Simulation summary

r²SCAN+rVV10 predicts that Pca2₁ Hf0.5Zr0.5O2 ((111)-oriented film, ε = +2% (biaxial), one Hf16Zr16O64 special quasirandom structure, monodomain, x1 along the long cell axis, x3 along P referenced to fluorite) (remark: not checked against measurements) has an e33 piezoelectric coefficient of -1.49 C m⁻², an e31 piezoelectric coefficient of -2.49 C m⁻², an e32 piezoelectric coefficient of -1.86 C m⁻², an e15 piezoelectric coefficient of -0.41 C m⁻² and an e24 piezoelectric coefficient of 0.69 C m⁻². DFT (LDA) gives AlN (wurtzite), Hf content 6.25% of cation sites, compensating cation vacancies 2.08% of cation sites ((0001) film, +1% biaxial strain, one Al44Hf3N48 SQS, single-domain) (remark: not checked against measurements) an e33 piezoelectric coefficient of 2.15 C m⁻², an e31 piezoelectric coefficient of -0.59 C m⁻², an e15 piezoelectric coefficient of -0.29 C m⁻² and a clamped-film piezoelectric coefficient e31,f of -1.46 C m⁻². DFT-PBEsol gives wurtzite GaN with La on 16.7% of the cation sites ((0001) film at +1% biaxial strain, one quasi-random Ga40La8N48 cell, single domain) (remark: not checked against measurements) an e33 piezoelectric coefficient of 1.11 C m⁻², an e31 piezoelectric coefficient of -0.47 C m⁻², an e15 piezoelectric coefficient of -0.38 C m⁻² and a clamped-film piezoelectric coefficient e31,f of -0.88 C m⁻². DFT-PBEsol predicts that beryllium- and silicon-codoped wurtzite GaN, with 16.7% and 16.7% of cation sites occupied, respectively (stress-free, Ga32Be8Si8N48 SQS supercell, one configuration, monodomain) (remark: not checked against measurements) has an e33 piezoelectric coefficient of 0.66 C m⁻², an e31 piezoelectric coefficient of -0.29 C m⁻², an e15 piezoelectric coefficient of -0.20 C m⁻² and a clamped-film piezoelectric coefficient e31,f of -0.45 C m⁻². DFT-r2SCAN gives magnesium- and hafnium-codoped wurtzite AlN, with 8.33% and 8.33% of cation sites occupied, respectively ((0001) film, 0% biaxial strain, one Al40Mg4Hf4N48 SQS, single-domain) (remark: not checked against measurements) an e33 piezoelectric coefficient of 1.85 C m⁻², an e31 piezoelectric coefficient of -0.64 C m⁻², an e15 piezoelectric coefficient of -0.29 C m⁻² and a clamped-film piezoelectric coefficient e31,f of -1.33 C m⁻². DFT (LDA) gives B-doped wurtzite AlN with B on 16.7% of cation sites ((0001) film, +2% biaxial strain, one Al40B8N48 SQS, single-domain) (remark: not checked against measurements) an e33 piezoelectric coefficient of 2.03 C m⁻², an e31 piezoelectric coefficient of -0.48 C m⁻², an e15 piezoelectric coefficient of -0.01 C m⁻² and a clamped-film piezoelectric coefficient e31,f of -1.20 C m⁻². DFT-PBEsol predicts that polar orthorhombic (Pca21) Hf0.5Zr0.5O2 with Zn on 3.12% of the cation sites and compensating vacancies on 1.56% of the O sites ((001)-oriented film, ε = 0% (biaxial), one Zr16Hf15ZnO63 special quasirandom structure, monodomain, x1 along the long cell axis, x3 along P referenced to fluorite) (remark: not checked against measurements) has an e33 piezoelectric coefficient of -1.32 C m⁻², an e31 piezoelectric coefficient of -1.48 C m⁻², an e32 piezoelectric coefficient of -1.60 C m⁻², an e15 piezoelectric coefficient of -0.21 C m⁻² and an e24 piezoelectric coefficient of 0.68 C m⁻². DFT-HSE06 predicts that Zn0.67Mg0.33O (wurtzite), Ce content 4.17% of cation sites, compensating cation vacancies 4.17% of cation sites (stress-free, Zn28Mg16Ce2O48 SQS supercell, one configuration, monodomain) (remark: not checked against measurements) has an e33 piezoelectric coefficient of 1.41 C m⁻², an e31 piezoelectric coefficient of -0.40 C m⁻², an e15 piezoelectric coefficient of -0.33 C m⁻² and a clamped-film piezoelectric coefficient e31,f of -1.22 C m⁻². DFT (LDA) gives wurtzite-type Al0.67Sc0.33N doped with magnesium on 2.08% of the cation sites and oxygen on 2.08% of the anion sites (stress-free, Al31Sc16MgN47O SQS supercell, one configuration, monodomain) (remark: not checked against measurements) an e33 piezoelectric coefficient of 3.02 C m⁻², an e31 piezoelectric coefficient of -0.85 C m⁻², an e15 piezoelectric coefficient of -0.25 C m⁻² and a clamped-film piezoelectric coefficient e31,f of -3.29 C m⁻². r²SCAN+rVV10 gives Cd-doped wurtzite ZnO with Cd on 50% of cation sites (stress-free, Zn24Cd24O48 SQS supercell, one configuration, monodomain) (remark: not checked against measurements; the gap is narrow, which makes responses unsure) an e33 piezoelectric coefficient of 1.63 C m⁻², an e31 piezoelectric coefficient of -0.65 C m⁻², an e15 piezoelectric coefficient of -0.55 C m⁻² and a clamped-film piezoelectric coefficient e31,f of -1.83 C m⁻². DFT-PBEsol gives wurtzite Al0.67Sc0.33N with Mg on 2.08% of the cation sites and Hf on 2.08% of the cation sites (stress-free, one quasi-random Al30Sc16HfMgN48 cell, single domain) (remark: not checked against measurements) an e33 piezoelectric coefficient of 2.81 C m⁻², an e31 piezoelectric coefficient of -0.77 C m⁻², an e15 piezoelectric coefficient of -0.24 C m⁻² and a clamped-film piezoelectric coefficient e31,f of -2.91 C m⁻². DFT-r2SCAN gives polar orthorhombic (Pca21) HfO2 with Mg on 3.12% of the cation sites and compensating vacancies on 1.56% of the O sites ((111)-oriented film, ε = +2% (biaxial), one Hf31MgO63 special quasirandom structure, monodomain, x1 along the long cell axis, x3 along P referenced to fluorite) (remark: not checked against measurements) an e33 piezoelectric coefficient of -1.37 C m⁻², an e31 piezoelectric coefficient of -2.95 C m⁻², an e32 piezoelectric coefficient of -1.74 C m⁻², an e15 piezoelectric coefficient of -0.50 C m⁻² and an e24 piezoelectric coefficient of 0.53 C m⁻². r²SCAN+rVV10 gives polar orthorhombic (Pca21) Hf0.5Zr0.5O2 with Ti on 12.5% of the cation sites ((001)-oriented film, ε = 0% (biaxial), one Hf14Zr14Ti4O64 special quasirandom structure, monodomain, x1 along the long cell axis, x3 along P referenced to fluorite) (remark: not checked against measurements) an e33 piezoelectric coefficient of -2.24 C m⁻², an e31 piezoelectric coefficient of -3.50 C m⁻², an e32 piezoelectric coefficient of -2.57 C m⁻², an e15 piezoelectric coefficient of -0.52 C m⁻² and an e24 piezoelectric coefficient of 0.68 C m⁻². r²SCAN+rVV10 gives La/F co-substituted polar orthorhombic ZrO2, La at 6.25% of the cation sublattice and F at 3.12% of the anion sublattice (fully relaxed (zero stress), one Zr30La2O62F2 SQS realization, single ferroelectric domain, Voigt axes 1 ∥ long lattice vector and 3 ∥ P counted from fluorite) (remark: not checked against measurements) an e33 piezoelectric coefficient of -1.69 C m⁻², an e31 piezoelectric coefficient of -1.73 C m⁻², an e32 piezoelectric coefficient of -1.67 C m⁻², an e15 piezoelectric coefficient of -0.26 C m⁻² and an e24 piezoelectric coefficient of 0.79 C m⁻². r²SCAN+rVV10 gives polar orthorhombic (Pca21) Hf0.5Zr0.5O2 with Sc on 12.5% of the cation sites and compensating vacancies on 3.12% of the O sites ((111)-oriented film, ε = 0% (biaxial), one Hf14Zr14Sc4O62 special quasirandom structure, monodomain, x1 along the long cell axis, x3 along P referenced to fluorite) (remark: not checked against measurements; functionals disagree widely) an e33 piezoelectric coefficient of -0.08 C m⁻². r²SCAN+rVV10 gives Al0.75Sc0.25N (wurtzite), Ti content 12.5% of cation sites, compensating cation vacancies 4.17% of cation sites (stress-free, Al28Sc12Ti6N48 SQS supercell, one configuration, monodomain) (remark: not checked against measurements; functionals disagree widely) an e33 piezoelectric coefficient of 3.77 C m⁻². DFT (LDA) predicts that calcium- and hafnium-codoped wurtzite AlN, with 16.7% and 16.7% of cation sites occupied, respectively ((0001) film, -1% biaxial strain, one Al32Ca8Hf8N48 SQS, single-domain) (remark: not checked against measurements) has an e33 piezoelectric coefficient of 1.74 C m⁻², an e31 piezoelectric coefficient of -0.81 C m⁻², an e15 piezoelectric coefficient of -0.43 C m⁻² and a clamped-film piezoelectric coefficient e31,f of -1.75 C m⁻². DFT-r2SCAN gives polar orthorhombic (Pca21) HfO2 with Al on 12.5% of the cation sites and compensating vacancies on 3.12% of the O sites ((001) film at -2% biaxial strain, one quasi-random Hf28Al4O62 cell, single domain, axis 1 the long one and 3 along the polarization as counted from fluorite) (remark: not checked against measurements; a more distorted form of the stress-free polar phase is lower) an e33 piezoelectric coefficient of -1.62 C m⁻², an e31 piezoelectric coefficient of -1.61 C m⁻², an e32 piezoelectric coefficient of -1.59 C m⁻², an e15 piezoelectric coefficient of -0.12 C m⁻² and an e24 piezoelectric coefficient of 0.53 C m⁻². DFT-r2SCAN gives Lu-doped wurtzite GaN with Lu on 4.17% of cation sites (stress-free, Ga46Lu2N48 SQS supercell, one configuration, monodomain) (remark: not checked against measurements) an e33 piezoelectric coefficient of 0.81 C m⁻², an e31 piezoelectric coefficient of -0.42 C m⁻², an e15 piezoelectric coefficient of -0.28 C m⁻² and a clamped-film piezoelectric coefficient e31,f of -0.64 C m⁻². r²SCAN+rVV10 gives polar orthorhombic (Pca21) HfO2 with Gd on 6.25% of the cation sites and compensating vacancies on 1.56% of the O sites ((111)-oriented film, ε = -3% (biaxial), one Hf30Gd2O63 special quasirandom structure, monodomain, x1 along the long cell axis, x3 along P referenced to fluorite) (remark: not checked against measurements) an e33 piezoelectric coefficient of -2.07 C m⁻², an e31 piezoelectric coefficient of -0.87 C m⁻², an e32 piezoelectric coefficient of -1.66 C m⁻², an e15 piezoelectric coefficient of -0.09 C m⁻² and an e24 piezoelectric coefficient of 0.77 C m⁻². DFT (LDA) predicts that polar orthorhombic (Pca21) Hf0.5Zr0.5O2 with Ce on 3.12% of the cation sites (stress-free, one quasi-random Zr16Hf15CeO64 cell, single domain, axis 1 the long one and 3 along the polarization as counted from fluorite) (remark: not checked against measurements) has an e33 piezoelectric coefficient of -1.69 C m⁻², an e31 piezoelectric coefficient of -1.21 C m⁻², an e32 piezoelectric coefficient of -1.54 C m⁻², an e15 piezoelectric coefficient of -0.15 C m⁻² and an e24 piezoelectric coefficient of 0.75 C m⁻². DFT-PBEsol predicts that polar orthorhombic (Pca21) ZrO2 with Ge on 6.25% of the cation sites ((001)-oriented film, ε = +2% (biaxial), one Zr30Ge2O64 special quasirandom structure, monodomain, x1 along the long cell axis, x3 along P referenced to fluorite) (remark: not checked against measurements) has an e33 piezoelectric coefficient of -2.19 C m⁻², an e31 piezoelectric coefficient of -2.88 C m⁻², an e32 piezoelectric coefficient of -1.99 C m⁻², an e15 piezoelectric coefficient of -0.56 C m⁻² and an e24 piezoelectric coefficient of 0.81 C m⁻². r²SCAN+rVV10 gives polar orthorhombic (Pca21) ZrO2 with N on 3.12% of the anion sites and F on 3.12% of the anion sites (zero stress, Zr32O60N2F2 supercell, single domain, axis 1 ∥ long axis, axis 3 ∥ P (fluorite reference)) (remark: not checked against measurements) an e33 piezoelectric coefficient of -1.34 C m⁻², an e31 piezoelectric coefficient of -1.53 C m⁻², an e32 piezoelectric coefficient of -1.73 C m⁻², an e15 piezoelectric coefficient of -0.26 C m⁻² and an e24 piezoelectric coefficient of 0.66 C m⁻². DFT (LDA) predicts that wurtzite ZnO with Be on 16.7% of the cation sites (stress-free, one quasi-random Zn40Be8O48 cell, single domain) (remark: not checked against measurements) has an e33 piezoelectric coefficient of 1.21 C m⁻², an e31 piezoelectric coefficient of -0.64 C m⁻², an e15 piezoelectric coefficient of -0.49 C m⁻² and a clamped-film piezoelectric coefficient e31,f of -1.21 C m⁻².